Calculated properties

formula & case & functional & remark & In 3d XPS binding energy shift vs. the mean over In atoms in the defect-free film [eV] \\
\hline
a-InGaZnO$_4$ (cooling rate 270 K/ps) & In atom (with a share of the trapped electrons; neighbours O at 2.05, 2.13 and 2.18 Å; nearest metal In at 2.80 Å; 4.16 Å from the defect) at an O vacancy holding one H (charge -1; as H on metal; the missing O was bonded to 2 In and 2 Ga; nearest metals Ga at 1.8 Å, Ga at 2.3 Å, In at 2.5 Å, Zn at 3.4 Å and In at 3.5 Å) & r²SCAN ΔSCF & not checked against measurements; a learned potential made the glass; the structure isn't a minimum in HSE06; it may ionize in a larger cell; metals trap two of the electrons, and in HSE06 such forms are almost never as stable as charge +1; includes a lasting rearrangement of the glass; without the cell's charged background, about 0.2 eV higher per unit of positive charge & -0.43 \\